DFT results

DD-PBE0 on HSE06 geometries predicts that a palladium atom occupying a titanium lattice site (PdTi) in rutile O₂Ti (charge +1, spin 1/2, about C1 symmetry, nucleus: Ti with 6 O at 1.89 to 2.04 Å, 4.57 Å from the atom with the most spin) (remark: hardly checked against measurements for such a metal; a lower, rearranged state exists) has an isotropic ⁴⁷Ti hyperfine coupling a of -0.37 MHz and an axial ⁴⁷Ti hyperfine coupling b (A∥ = a + 2b) of -0.14 MHz.